PBE0-D3(BJ) gives the gas-phase reaction ZnHMe → ZnH + Me (remark: the same calculation in ωB97M-V missed its lab check) a bond strength as the dissociation enthalpy at T = 298 K of 298.5 kJ mol⁻¹ and a reaction entropy change at 298 K, 1 bar of 146 J/(mol K). PBE0-D3(BJ) predicts that the gas-phase reaction WO2I2 → WO2I + I has a bond strength as the dissociation enthalpy at T = 298 K of 311.1 kJ mol⁻¹ and a reaction entropy change at 298 K, 1 bar of 148 J/(mol K). r²SCAN-D4//PBE0-D3(BJ) predicts that the gas-phase reaction In(NMe2)3 → In(NMe2)2 + NMe2 (remark: not checked against measurements) has a bond strength as the dissociation enthalpy at T = 298 K of 180.1 kJ mol⁻¹. ωB97M-V//PBE0-D3(BJ) predicts that the gas-phase reaction Mo(NMe2)4 → Mo(NMe2)3 + NMe2 (remark: not checked against measurements) has a bond strength as the dissociation enthalpy at T = 298 K of 292.1 kJ mol⁻¹, a ΔG (298 K, 1 bar) of 227 kJ mol⁻¹, a ΔG (500 K, 1 bar) of 183 kJ mol⁻¹ and a ΔG (700 K, 1 bar) of 140 kJ mol⁻¹.